Compound, System, Functional, Remark, Initial-state contribution to the O 1s binding energy shift from the average over O atoms in the defect-free film [eV], "O 1s binding energy shift in the initial-state approximation, relative to the same atom without the defect [eV]"
a-InGaZnO4 obtained at a quenching rate of 270 K ps⁻¹, "O atom (bonded to 2 Ga and 1 Zn; 3.29 Å from the defect) at an O vacancy (charge 0; the missing O was bonded to 1 In and 3 Zn; nearest metals In at 1.4 Å, Zn at 1.7 Å, Zn at 2.1 Å, Zn at 2.4 Å and Ga at 3.7 Å)", r²SCAN, not checked against measurements; a learned potential made the glass; with the core hole its sign may differ, -0.18, 0.20